reaction Ti(N(CH3)2)Cl* → Ti(N(CH3)2)* + Cl* on Si-terminated C54-TiSi2(111) by harmonic transition-state theory on r²SCAN+rVV10//rev-vdW-DF2 (remark: the same calculation in rev-vdW-DF2 missed its lab check on barriers) → base-10 logarithm of the forward reaction rate constant in s⁻¹ at 200 °C 4.4, base-10 logarithm of the forward reaction rate constant in s⁻¹ at 300 °C 6.0, base-10 logarithm of the forward reaction rate constant in s⁻¹ at 400 °C 7.1, log10 of the reverse rate coefficient in s⁻¹ per surface site at 300 °C, for unit coverages of the reacting species 10.7
reaction Rh(CH2CHCHCH2)(Cp)* + O* → Rh(Cp)* + CH2CHCHCH2O* on Rh(211) by harmonic transition-state theory on rev-vdW-DF2 (remark: this method missed its lab check on barriers; the path may rise further; a much lower path may exist; only an estimate, as no saddle converged) → log10 k$_{fwd}$ (s⁻¹ per site, unit coverages) at 200 °C -7.4, log10 k$_{fwd}$ (s⁻¹ per site, unit coverages) at 300 °C -3.9, log10 k$_{fwd}$ (s⁻¹ per site, unit coverages) at 400 °C -1.5, log10 of the reverse rate coefficient in s⁻¹ per surface site at 300 °C, for unit coverages of the reacting species -7.6
reaction Si2Cl6* → SiCl2SiCl3* + Cl* on Si-terminated CoSi2(111) precovered with 2.0 Co(Cp) per nm², supercell area of 1.49 nm² by harmonic transition-state theory on RPBE//rev-vdW-DF2 (remark: the barrier may be too low, as DFT didn't follow the whole path; the reactant is unbound in this method, so this means little) → base-10 logarithm of the forward reaction rate constant in s⁻¹ at 200 °C 3.2, base-10 logarithm of the forward reaction rate constant in s⁻¹ at 300 °C 5.0, base-10 logarithm of the forward reaction rate constant in s⁻¹ at 400 °C 6.2
CNH* → NH* + C* on Si-terminated PtSi(011) (b < a < c setting) by harmonic transition-state theory on rev-vdW-DF2 (remark: this method missed its lab check on barriers; the surface itself rearranges) → base-10 logarithm of the forward reaction rate constant in s⁻¹ at 200 °C -11.6, base-10 logarithm of the forward reaction rate constant in s⁻¹ at 300 °C -7.6, base-10 logarithm of the forward reaction rate constant in s⁻¹ at 400 °C -4.8, log10 of the reverse rate coefficient in s⁻¹ per surface site at 300 °C, for unit coverages of the reacting species 2.0
*C$_2$H$_5$ → *C$_2$H$_4$ + *H over Mo(111) by harmonic transition-state theory on RPBE//rev-vdW-DF2 → base-10 logarithm of the forward reaction rate constant in s⁻¹ at 200 °C 9.0, base-10 logarithm of the forward reaction rate constant in s⁻¹ at 300 °C 9.6, base-10 logarithm of the forward reaction rate constant in s⁻¹ at 400 °C 10.1, log10 of the reverse rate coefficient in s⁻¹ per surface site at 300 °C, for unit coverages of the reacting species 6.4
Al(C$_2$H$_5$)$_3$_ad → Al(C$_2$H$_5$)$_2$_ad + C$_2$H$_5$_ad on CuAl$_2$(001) (θ phase, Al-terminated, 6.2 preadsorbed C$_2$H$_5$/nm²), supercell area of 1.46 nm² by harmonic transition-state theory on r²SCAN+rVV10//rev-vdW-DF2 (remark: the same calculation in rev-vdW-DF2 missed its lab check on clean surfaces' barriers; the surface itself rearranges; the layer rearranges into a higher form than its reference, and a lower one may exist; may be too fast, as any rise to the separated fragments isn't counted) → base-10 logarithm of the forward reaction rate constant in s⁻¹ at 200 °C -10.5, base-10 logarithm of the forward reaction rate constant in s⁻¹ at 300 °C -7.2, base-10 logarithm of the forward reaction rate constant in s⁻¹ at 400 °C -4.9, log₁₀ of the reaction probability per gas-surface collision at 300 °C, without blocking by the layer -19.4
C$_2$H$_4$* → CH$_2$CH* + H* on Ir(111) precovered with 7.8 CH/nm², supercell area of 1.03 nm² by harmonic transition-state theory on optB88-vdW//rev-vdW-DF2 (remark: the same calculation in rev-vdW-DF2 missed its lab check on clean surfaces' barriers) → base-10 logarithm of the forward reaction rate constant in s⁻¹ at 200 °C 7.2, base-10 logarithm of the forward reaction rate constant in s⁻¹ at 300 °C 8.2, base-10 logarithm of the forward reaction rate constant in s⁻¹ at 400 °C 8.9, log10 of the reverse rate coefficient in s⁻¹ per surface site at 300 °C, for unit coverages of the reacting species 8.2
elementary step CH$_3$C(C)C(C)CH$_3$* + O* → CH$_3$C(C)C(C)CH$_2$* + OH* on Ru(10$\bar{1}$1) by harmonic transition-state theory on r²SCAN+rVV10//rev-vdW-DF2 (remark: the same calculation in rev-vdW-DF2 missed its lab check on barriers) → log10 k$_{fwd}$ (s⁻¹ per site, unit coverages) at 200 °C 1.5, log10 k$_{fwd}$ (s⁻¹ per site, unit coverages) at 300 °C 3.4, log10 k$_{fwd}$ (s⁻¹ per site, unit coverages) at 400 °C 4.7, log10 of the reverse rate coefficient in s⁻¹ per surface site at 300 °C, for unit coverages of the reacting species 8.8
H$_2$O* + O* → 2 OH* on the W(110) surface by harmonic transition-state theory on r²SCAN+rVV10//rev-vdW-DF2 (remark: the same calculation in rev-vdW-DF2 missed its lab check on barriers; a lower minimum lies just before the saddle) → log10 k$_{fwd}$ (s⁻¹ per site, unit coverages) at 200 °C 9.4, log10 k$_{fwd}$ (s⁻¹ per site, unit coverages) at 300 °C 9.9, log10 k$_{fwd}$ (s⁻¹ per site, unit coverages) at 400 °C 10.2
reaction Ir(cod)* → Ir* + cod* on Si-terminated IrSi(011) (axes b < a < c), cod: 1,5-cyclooctadiene by harmonic transition-state theory on optB88-vdW//rev-vdW-DF2 (remark: the same calculation in rev-vdW-DF2 missed its lab check on barriers; only an estimate, as no saddle converged) → base-10 logarithm of the forward reaction rate constant in s⁻¹ at 200 °C -10.1, base-10 logarithm of the forward reaction rate constant in s⁻¹ at 300 °C -5.8, base-10 logarithm of the forward reaction rate constant in s⁻¹ at 400 °C -2.8, log10 of the reverse rate coefficient in s⁻¹ per surface site at 300 °C, for unit coverages of the reacting species 7.7
Si$_2$* → 2 Si* on the Al-terminated (100) surface of RuAl by harmonic transition-state theory on rev-vdW-DF2 (remark: this method missed its lab check on barriers) → base-10 logarithm of the forward reaction rate constant in s⁻¹ at 200 °C 3.5, base-10 logarithm of the forward reaction rate constant in s⁻¹ at 300 °C 5.0, base-10 logarithm of the forward reaction rate constant in s⁻¹ at 400 °C 6.1, log10 of the reverse rate coefficient in s⁻¹ per surface site at 300 °C, for unit coverages of the reacting species 6.3
*BI$_3$ → *BI$_2$ + *I over Cu(111) by harmonic transition-state theory on rev-vdW-DF2 (remark: this method missed its lab check on barriers) → base-10 logarithm of the forward reaction rate constant in s⁻¹ at 200 °C 12.4, base-10 logarithm of the forward reaction rate constant in s⁻¹ at 300 °C 12.4, base-10 logarithm of the forward reaction rate constant in s⁻¹ at 400 °C 12.4, log10 of the reverse rate coefficient in s⁻¹ per surface site at 300 °C, for unit coverages of the reacting species 9.0, log10 γ at 300 °C, γ = reaction probability per gas-surface collision 0.0
elementary step CHCHCHCCH* → CHCHCHC* + CH* on CoSi(100) with mixed Co/Si termination by harmonic transition-state theory on optB88-vdW//rev-vdW-DF2 (remark: the same calculation in rev-vdW-DF2 missed its lab check on barriers) → base-10 logarithm of the forward reaction rate constant in s⁻¹ at 200 °C 0.4, base-10 logarithm of the forward reaction rate constant in s⁻¹ at 300 °C 2.7, base-10 logarithm of the forward reaction rate constant in s⁻¹ at 400 °C 4.3, log10 of the reverse rate coefficient in s⁻¹ per surface site at 300 °C, for unit coverages of the reacting species 1.0
dissociation of adsorbed Ta(CH$_3$)$_2$(NH$_3$)Cl$_2$ to adsorbed Ta(CH$_3$)$_2$Cl$_2$ and NH$_3$ on N-terminated ε-TaN(10$\bar{1}$1) by harmonic transition-state theory on optB88-vdW//rev-vdW-DF2 (remark: the same calculation in rev-vdW-DF2 missed its lab check on barriers; a stray imaginary mode, so a lower structure may lie near) → base-10 logarithm of the forward reaction rate constant in s⁻¹ at 200 °C 4.5, base-10 logarithm of the forward reaction rate constant in s⁻¹ at 300 °C 6.1, base-10 logarithm of the forward reaction rate constant in s⁻¹ at 400 °C 7.3, log10 of the reverse rate coefficient in s⁻¹ per surface site at 300 °C, for unit coverages of the reacting species -0.1
the reaction MoOI4* → MoI4* + O* on Si-terminated tetragonal MoSi2(112) by harmonic transition-state theory on RPBE//rev-vdW-DF2 (remark: the surface itself rearranges; an earlier saddle may be higher) → base-10 logarithm of the forward reaction rate constant in s⁻¹ at 200 °C 6.0, base-10 logarithm of the forward reaction rate constant in s⁻¹ at 300 °C 7.1, base-10 logarithm of the forward reaction rate constant in s⁻¹ at 400 °C 7.8
reaction Ni(EtCp)* → Ni* + (EtCp)* on Ni-terminated δ-Ni2Si(100) (axes b < a < c) by harmonic transition-state theory on rev-vdW-DF2 (remark: this method missed its lab check on barriers) → base-10 logarithm of the forward reaction rate constant in s⁻¹ at 200 °C 5.2, base-10 logarithm of the forward reaction rate constant in s⁻¹ at 300 °C 6.6, base-10 logarithm of the forward reaction rate constant in s⁻¹ at 400 °C 7.6, log10 of the reverse rate coefficient in s⁻¹ per surface site at 300 °C, for unit coverages of the reacting species 9.8